Ti$_{3}$Se (#82), (100) facet, 10.1 Å film by HSE -> density of states within about 0.2 eV of the Fermi level 0.615 states/eV per atom
Co$_{2}$ZrGe$_{2}$ (#139), (100) facet, 3.8 Å film by HSE -> density of states within about 0.2 eV of the Fermi level 0.331 states/eV per atom